[LAK on r2SCAN geometries] amorphous 3:1:2 indium-gallium-zinc oxide, O atom (bonded to 1 In and 2 Ga; 2.78 Å from the defect) at interstitial H (charge +1; as a hydroxyl; nearest metals Zn at 2.4 Å, Zn at 2.5 Å, Zn at 2.7 Å, Zn at 2.8 Å and Ga at 3.1 Å) (remark: such values missed their lab check; a learned potential made the glass; the sign means little, as η is near 1): C_Q(¹⁷O) = 4.27 MHz
[HSE06 on r2SCAN geometries] amorphous Ga-Zn mixed oxide with a molar Ga-to-Zn ratio of 5:1, O atom (bonded to 3 Ga; 2.68 Å from the defect) at an O vacancy (charge 0; the missing O was bonded to 3 Ga; nearest metals Ga at 1.3 Å, Ga at 1.4 Å, Ga at 3.0 Å, Ga at 3.2 Å and Ga at 3.5 Å) (remark: such values missed their lab check; a learned potential made the glass; includes a lasting rearrangement of the glass): C_Q(¹⁷O) = 6.32 MHz
[r²SCAN] amorphous 1:1:4 indium-gallium-zinc oxide, O atom (bonded to 2 Ga and 1 Zn; 2.83 Å from the defect) at an O vacancy holding two H (charge +2; as one H on metal and a hydroxyl; the missing O was bonded to 1 In, 1 Ga and 2 Zn; nearest metals Ga at 1.9 Å, Zn at 2.0 Å, In at 2.6 Å, Ga at 3.3 Å and Zn at 3.5 Å) (remark: such values missed their lab check; a learned potential made the glass; the structure isn't a minimum in HSE06; the sign means little, as η is near 1): C_Q(¹⁷O) = -4.00 MHz, quadrupole asymmetry parameter η = 0.99
[HSE06 on r2SCAN geometries] amorphous 4:1:1 indium-gallium-zinc oxide, O atom (bonded to 3 In and 1 Ga; 2.77 Å from the defect) at an O vacancy holding two H (charge 0; as two H on metals; the missing O was bonded to 3 In and 1 Zn; nearest metals In at 2.2 Å, Zn at 2.2 Å, In at 2.3 Å, In at 2.5 Å and Ga at 3.2 Å) (remark: such values missed their lab check; a learned potential made the glass): C_Q(¹⁷O) = 3.28 MHz
[HSE06 on r2SCAN geometries] amorphous 2:3:1 indium-gallium-zinc oxide, O atom (bonded to 3 In and 1 Ga; 3.54 Å from the defect) at an O vacancy (charge +2; the missing O was bonded to 2 Ga and 1 Zn; nearest metals Zn at 2.2 Å, In at 2.5 Å, Ga at 2.7 Å, Ga at 3.0 Å and Zn at 3.2 Å) (remark: such values missed their lab check; a learned potential made the glass; the sign means little, as η is near 1): C_Q(¹⁷O) = 3.05 MHz
[r²SCAN] amorphous Ga-Zn mixed oxide with a molar Ga-to-Zn ratio of 1:2, O atom (bonded to 4 Zn at 1.95 to 2.00 Å), defect-free, melt-quenched sample 5 (remark: such values missed their lab check; a learned potential made the glass): C_Q(¹⁷O) = -1.28 MHz, quadrupole asymmetry parameter η = 0.85
[r²SCAN] amorphous In2O3, O atom (bonded to 4 In at 2.10 to 2.45 Å), defect-free, quenched sample 5 (remark: such values missed their lab check; a learned potential made the glass): C_Q(¹⁷O) = -3.54 MHz, quadrupole asymmetry parameter η = 0.58
[r²SCAN] amorphous 2:1:2 indium-gallium-zinc oxide, O atom (bonded to 1 In, 1 Ga and 2 Zn; 2.97 Å from the defect) at an O vacancy holding two H (charge 0; as two H on metals; the missing O was bonded to 2 In and 1 Zn; nearest metals Zn at 2.0 Å, In at 2.1 Å, Zn at 2.9 Å, In at 3.1 Å and Zn at 3.4 Å) (remark: such values missed their lab check; a learned potential made the glass; includes a lasting rearrangement of the glass; the sign means little, as η is near 1): C_Q(¹⁷O) = -1.72 MHz, quadrupole asymmetry parameter η = 0.99
[HSE06 on r2SCAN geometries] amorphous In-Zn mixed oxide with a molar In-to-Zn ratio of 1:2, O atom (bonded to 1 In and 3 Zn at 1.95 to 2.16 Å), defect-free, melt-quenched sample 5 (remark: such values missed their lab check; a learned potential made the glass): C_Q(¹⁷O) = 2.98 MHz
[r²SCAN] amorphous In-Zn oxide (In:Zn = 5:1), O atom (bonded to 3 In and 1 Zn at 2.14 to 2.25 Å), defect-free, quenched sample 6 (remark: such values missed their lab check; a learned potential made the glass): C_Q(¹⁷O) = 2.24 MHz, quadrupole asymmetry parameter η = 0.76
[HSE06 on r2SCAN geometries] amorphous In-Zn mixed oxide with a molar In-to-Zn ratio of 2:1, O atom (bonded to 3 In and 1 Zn; 3.24 Å from the defect) at interstitial H (charge -1; as a hydroxyl; nearest metals Zn at 2.5 Å, In at 2.6 Å, In at 2.6 Å, Zn at 2.7 Å and In at 2.9 Å) (remark: such values missed their lab check; a learned potential made the glass; it may ionize in a larger cell; metals trap two of the electrons, and in HSE06 such forms are almost never as stable as charge +1; includes a lasting rearrangement of the glass): C_Q(¹⁷O) = 1.91 MHz
[HSE06 on r2SCAN geometries] amorphous Ga-Zn oxide (Ga:Zn = 2:1), O atom (bonded to 2 Ga and 1 Zn; 3.73 Å from the defect) at an O vacancy with one H 2.2 Å away (charge -1; as H on metal; the missing O was bonded to 2 Ga and 1 Zn; the metals nearest to the vacant site are Ga at 1.2 Å, Zn at 1.9 Å, Ga at 2.4 Å, Ga at 2.7 Å and Zn at 3.1 Å) (remark: such values missed their lab check; a learned potential made the glass; metals trap two of the electrons): C_Q(¹⁷O) = 5.14 MHz
[HSE06 on r2SCAN geometries] amorphous In-Ga-Zn oxide (In:Ga:Zn = 5:1:6), O atom (bonded to 3 In and 1 Ga at 1.89 to 2.26 Å), defect-free, quenched sample 7 (remark: such values missed their lab check; a learned potential made the glass): C_Q(¹⁷O) = -1.91 MHz
[HSE06 on r2SCAN geometries] amorphous 3:2:1 indium-gallium-zinc oxide, O atom (of a hydroxyl; neighbours Ga at 2.10 Å (which has 5 O), In at 2.14 Å (5 O), In at 2.33 Å (6 O); H at 0.973 Å; 0.97 Å from the defect) at interstitial H (charge -1; as a hydroxyl; nearest metals Ga at 2.6 Å, In at 2.7 Å, In at 2.8 Å, In at 3.0 Å and In at 3.4 Å) (remark: such values missed their lab check; a learned potential made the glass; it may ionize in a larger cell; metals trap two of the electrons, and in HSE06 such forms are almost never as stable as charge +1): C_Q(¹⁷O) = -6.47 MHz, quadrupole asymmetry parameter η = 0.49
[HSE06 on r2SCAN geometries] amorphous In-Ga mixed oxide with a molar In-to-Ga ratio of 1:2, O atom (bonded to 1 In and 2 Ga; 3.06 Å from the defect) at an O vacancy holding one H (charge -1; as H on metal; the missing O was bonded to 2 In and 1 Ga; nearest metals In at 1.6 Å, Ga at 1.8 Å, In at 2.5 Å, Ga at 3.1 Å and Ga at 3.3 Å) (remark: such values missed their lab check; a learned potential made the glass; metals trap two of the electrons, and in HSE06 such forms are almost never as stable as charge +1): C_Q(¹⁷O) = 5.72 MHz
[r²SCAN] amorphous In-Ga mixed oxide with a molar In-to-Ga ratio of 1:1, O atom (bonded to 1 In and 2 Ga; 3.22 Å from the defect) at interstitial H (charge -1; as H on metal; nearest metals In at 1.8 Å, Ga at 2.9 Å, Ga at 3.0 Å, Ga at 3.2 Å and Ga at 3.3 Å) (remark: such values missed their lab check; a learned potential made the glass; usually not the lowest form at this charge): C_Q(¹⁷O) = -5.95 MHz, quadrupole asymmetry parameter η = 0.66
[HSE06 on r2SCAN geometries] a-InGaZnO4 (cooling rate 3 K/ps), O atom (bonded to 2 Ga and 1 Zn at 1.86 to 1.96 Å), defect-free, melt-quenched sample 6 (remark: such values missed their lab check; a learned potential made the glass): C_Q(¹⁷O) = 5.96 MHz
[LAK on r2SCAN geometries] amorphous In-Ga-Zn oxide (In:Ga:Zn = 3:1:1), O atom (bonded to 4 In; 3.57 Å from the defect) at an O vacancy (charge 0; the missing O was bonded to 4 In; nearest metals In at 1.9 Å, In at 2.3 Å, In at 2.6 Å, In at 2.6 Å and In at 2.8 Å) (remark: such values missed their lab check; a learned potential made the glass; it may ionize in a larger cell): C_Q(¹⁷O) = -1.43 MHz
[r²SCAN] amorphous In-Zn mixed oxide with a molar In-to-Zn ratio of 1:5, O atom (bonded to 4 Zn at 1.92 to 2.11 Å), defect-free, melt-quenched sample 5 (remark: such values missed their lab check; a learned potential made the glass): C_Q(¹⁷O) = -2.35 MHz, quadrupole asymmetry parameter η = 0.43
[r²SCAN] amorphous In-Ga oxide (In:Ga = 2:1), O atom (bonded to 3 In and 2 Ga at 2.06 to 2.54 Å), defect-free, quenched sample 3 (remark: such values missed their lab check; a learned potential made the glass): C_Q(¹⁷O) = -2.47 MHz, quadrupole asymmetry parameter η = 0.82
[r²SCAN] amorphous 4:2:3 indium-gallium-zinc oxide, O atom (bonded to 3 In and 1 Zn; 2.97 Å from the defect) at an O vacancy with one H 3.7 Å away (charge -1; as H on metal; the missing O was bonded to 1 In, 1 Ga and 2 Zn; the metals nearest to the vacant site are Zn at 1.6 Å, In at 2.0 Å, In at 2.2 Å, Zn at 2.3 Å and Ga at 3.0 Å) (remark: such values missed their lab check; a learned potential made the glass; it may ionize in a larger cell; metals trap two of the electrons, and in HSE06 such forms are almost never as stable as charge +1): C_Q(¹⁷O) = 2.86 MHz, quadrupole asymmetry parameter η = 0.44
[r²SCAN] amorphous 2:1:3 indium-gallium-zinc oxide, O atom (bonded to 4 Zn; 3.41 Å from the defect) at an O vacancy (charge 0; the missing O was bonded to 2 In and 1 Zn; nearest metals In at 1.7 Å, In at 2.2 Å, Zn at 2.4 Å, In at 3.0 Å and In at 3.1 Å) (remark: such values missed their lab check; a learned potential made the glass): C_Q(¹⁷O) = -2.10 MHz, quadrupole asymmetry parameter η = 0.71
[r²SCAN] amorphous Ga-Zn mixed oxide with a molar Ga-to-Zn ratio of 1:5, O atom (bonded to 1 Ga and 3 Zn; 2.89 Å from the defect) at an O vacancy holding one H (charge +1; as H on metal; the missing O was bonded to 5 Zn; nearest metals Zn at 2.1 Å, Zn at 2.1 Å, Zn at 2.4 Å, Zn at 2.4 Å and Zn at 2.8 Å) (remark: such values missed their lab check; a learned potential made the glass): C_Q(¹⁷O) = -3.90 MHz, quadrupole asymmetry parameter η = 0.22
[HSE06 on r2SCAN geometries] amorphous In-Ga oxide (In:Ga = 1:5), O atom (bonded to 3 Ga; 3.29 Å from the defect) at an O vacancy holding two H (charge +2; as one H on metal and a hydroxyl; the missing O was bonded to 3 Ga; nearest metals Ga at 1.9 Å, Ga at 1.9 Å, Ga at 3.1 Å, Ga at 3.8 Å and Ga at 3.9 Å) (remark: such values missed their lab check; a learned potential made the glass): C_Q(¹⁷O) = 5.30 MHz
[HSE06 on r2SCAN geometries] amorphous Ga2O3, O atom (bonded to 3 Ga; 3.88 Å from the defect) at an O vacancy (charge +2; the missing O was bonded to 3 Ga; nearest metals Ga at 1.8 Å, Ga at 2.1 Å, Ga at 2.4 Å, Ga at 2.8 Å and Ga at 3.3 Å) (remark: such values missed their lab check; a learned potential made the glass; the structure isn't a minimum in HSE06; includes a lasting rearrangement of the glass): C_Q(¹⁷O) = 5.21 MHz
[r²SCAN] amorphous Ga-Zn mixed oxide with a molar Ga-to-Zn ratio of 1:1, O atom (bonded to 2 Ga and 1 Zn; 3.83 Å from the defect) at an O vacancy (charge 0; the missing O was bonded to 2 Ga and 2 Zn; nearest metals Ga at 1.2 Å, Ga at 1.6 Å, Zn at 2.4 Å, Zn at 2.4 Å and Zn at 3.4 Å) (remark: such values missed their lab check; a learned potential made the glass): C_Q(¹⁷O) = 5.24 MHz, quadrupole asymmetry parameter η = 0.55
[HSE06 on r2SCAN geometries] amorphous In-Zn mixed oxide with a molar In-to-Zn ratio of 1:3, O atom (bonded to 1 In and 3 Zn; 2.94 Å from the defect) at an O vacancy (charge +2; the missing O was bonded to 1 In and 3 Zn; nearest metals Zn at 2.3 Å, Zn at 2.3 Å, Zn at 2.5 Å, In at 2.5 Å and Zn at 3.1 Å) (remark: such values missed their lab check; a learned potential made the glass; includes a lasting rearrangement of the glass): C_Q(¹⁷O) = 2.71 MHz
[LAK on r2SCAN geometries] amorphous In-Ga-Zn oxide (In:Ga:Zn = 10:1:1), O atom (bonded to 2 In, 1 Ga and 1 Zn; 3.16 Å from the defect) at an O vacancy (charge 0; the missing O was bonded to 2 In and 1 Ga; nearest metals In at 1.7 Å, Ga at 1.8 Å, In at 2.6 Å, Zn at 3.7 Å and Ga at 3.8 Å) (remark: such values missed their lab check; a learned potential made the glass): C_Q(¹⁷O) = -2.76 MHz
[HSE06 on r2SCAN geometries] amorphous 1:4:1 indium-gallium-zinc oxide, O atom (bonded to 1 In and 2 Ga at 1.84 to 2.39 Å), defect-free, melt-quenched sample 3 (remark: such values missed their lab check; a learned potential made the glass): C_Q(¹⁷O) = -5.45 MHz
[HSE06 on r2SCAN geometries] amorphous 1:3:6 indium-gallium-zinc oxide, O atom (bonded to 2 Ga and 1 Zn; 3.81 Å from the defect) at an O vacancy with one H 4.0 Å away (charge -1; as H on metal; the missing O was bonded to 2 Ga and 2 Zn; the metals nearest to the vacant site are Ga at 1.3 Å, Zn at 1.8 Å, Zn at 2.0 Å, Zn at 3.1 Å and Ga at 3.6 Å) (remark: such values missed their lab check; a learned potential made the glass; metals trap two of the electrons, and in HSE06 such forms are almost never as stable as charge +1; includes a lasting rearrangement of the glass): C_Q(¹⁷O) = 4.54 MHz
[LAK on r2SCAN geometries] amorphous In-Ga mixed oxide with a molar In-to-Ga ratio of 3:1, O atom (bonded to 2 In and 1 Ga; 2.73 Å from the defect) at an O vacancy (charge +2; the missing O was bonded to 3 In; nearest metals In at 2.5 Å, In at 2.6 Å, In at 2.9 Å, Ga at 3.1 Å and In at 3.2 Å) (remark: such values missed their lab check; a learned potential made the glass; includes a lasting rearrangement of the glass): C_Q(¹⁷O) = 5.59 MHz
[LAK on r2SCAN geometries] amorphous In-Zn mixed oxide with a molar In-to-Zn ratio of 1:1, O atom (neighbours Zn at 2.03 Å (which has 4 O), In at 2.18 Å (4 O), In at 2.42 Å (5 O), In at 2.42 Å (6 O); 2.07 Å from the defect) at an O vacancy (charge +2; the missing O was bonded to 1 In and 2 Zn; nearest metals Zn at 2.0 Å, Zn at 2.1 Å, In at 2.2 Å, Zn at 3.4 Å and Zn at 3.6 Å) (remark: such values missed their lab check; a learned potential made the glass): C_Q(¹⁷O) = 3.91 MHz, quadrupole asymmetry parameter η = 0.73